a-In–Ga–Zn–O with cation ratio In:Ga:Zn = 3:1:2, O atom (bonded to 3 In and 1 Zn; 2.95 Å from the defect) at an O vacancy (charge +2; the missing O was bonded to 2 In and 2 Zn; nearest metals Zn at 1.9 Å, In at 2.2 Å, In at 2.3 Å, Zn at 2.5 Å and In at 3.6 Å) by r2SCAN (remark: such values missed their lab check; a learned potential made the glass) => ¹⁷O quadrupolar coupling constant C_Q 3.23 MHz, EFG tensor asymmetry 0.64
an intermediate of the gas-phase ligand exchange ScBr3 + Al(CH3)3 → Sc(CH3)Br2 + Al(CH3)2Br, singlet, with both the old and the new bonds by ωB97X-D3(BJ) => entropy difference ΔS vs. free reactants (298 K, 1 bar) -174.7 J/(mol K), Hirshfeld charge of the first reactant fragment -0.05 e
non-crystalline HfO₂ with 6.7 surface OH groups per square nanometer, reaction [C4H10O3P]* + Ru(tmm)(CO)3 → [C4H10O3P]Ru(tmm)(CO)2* + CO (Ru(tmm)(CO)3 = tricarbonyl(trimethylenemethane)ruthenium) at a full inhibitor layer of butylphosphonic acid (bound by BuPO3H2 + OH* → PC4H10O3* + H2O; 3.3 per nm²), less one molecule per cell,, 1.19 nm² cell, gas at 10 Pa by transition-state theory on HSE06-D3(BJ)//r²SCAN+rVV10 (remark: not checked against measurements; an unconfirmed saddle; one patch of a glass that a learned potential made; the separated products may be too high; with estimated vibrations) => log10 of the site-normalised net rate (s⁻¹) at 150 °C, parallel reactions not considered -12.8, log10 of the site-normalised net rate (s⁻¹) at 250 °C, parallel reactions not considered -10.5, log10 of the site-normalised net rate (s⁻¹) at 350 °C, parallel reactions not considered -8.8
a-In–Ga–Zn–O with cation ratio In:Ga:Zn = 1:3:2, H atom (neighbours Ga at 1.62 Å (which has 3 O), Ga at 1.84 Å (3 O); nearest O at 2.83 and 2.90 Å) at an O vacancy holding one H (charge 0; as H on metal; the missing O was bonded to 2 Ga and 1 Zn; nearest metals Ga at 1.8 Å, Ga at 1.9 Å, Zn at 2.6 Å, Ga at 3.5 Å and Zn at 3.6 Å) by HSE06 on r²SCAN geometries (remark: not checked against measurements; a learned potential made the glass; this form is never the stable one in HSE06) => ¹H isotropic hyperfine coupling constant 7.9 MHz, ¹H A-tensor principal value (smallest by absolute value) -4.1 MHz, second-strongest principal hyperfine coupling to the hydrogen-1 nucleus -4.3 MHz, principal hyperfine parameter A_ii of ¹H (largest in magnitude) 32.0 MHz
amorphous form of Ga₂O₃, O atom (bonded to 3 Ga; 3.54 Å from the defect) at interstitial H (charge +1; as a hydroxyl; nearest metals Ga at 2.3 Å, Ga at 2.3 Å, Ga at 2.8 Å, Ga at 2.8 Å and Ga at 3.2 Å) by r2SCAN (remark: not checked against measurements; a learned potential made the glass; without the cell's charged background, about 0.2 eV higher per unit of positive charge; with the core hole its sign may differ) => initial-state contribution to the O 1s binding energy shift from the average over O atoms in the defect-free film 0.12 eV, initial-state O 1s core-level binding energy shift relative to the same atom in the defect-free structure 0.27 eV
(001)-oriented polar orthorhombic Hf₀.₅Zr₀.₅O₂ (space group Pca2_1) between short-circuited (110)-oriented tungsten electrodes, 8 cation planes thick, ordered alloy, bcc W strained to fit the film, abrupt single-domain model, polarization counted from cubic fluorite, with 1/2 H added for each outermost cation at its top interface, polarized toward the top interface by HSE06 band edges on the r²SCAN+rVV10 line-up (remark: this method missed its lab check) => electron Schottky barrier height with polarization pointing away from the interface 2.03 eV, φ_Bn at the interface where P points from the film into the electrode 2.18 eV, hole barrier height for polarization directed away from the interface 3.75 eV, Schottky barrier for holes Φ_Bp (P toward the contact) 3.60 eV
cubic W (Im3̄m), Li at a substitutional site (Li_W) by optB86b-vdW on r²SCAN geometries (remark: not checked against measurements) => dissolution energy of Li, referenced to bulk Li 1.35 eV
a-InGaZnO₄ at a low density of 5.24 g/cm³, Zn atom (neighbours O at 1.94, 2.05 and 2.09 Å; H at 1.54 Å; nearest metal Ga at 2.70 Å; 1.54 Å from the defect) at an O vacancy holding one H (charge -1; as H on metal; the missing O was bonded to 2 In and 2 Zn; nearest metals In at 1.7 Å, Zn at 1.8 Å, In at 2.1 Å, Zn at 2.3 Å and Ga at 3.4 Å) by r2SCAN (remark: such values missed their lab check; a learned potential made the glass; it may ionize in a larger cell; metals trap two of the electrons, and in HSE06 such forms are almost never as stable as charge +1; the sign means little, as η is near 1) => C_Q(⁶⁷Zn) 41.2 MHz, EFG tensor asymmetry 0.98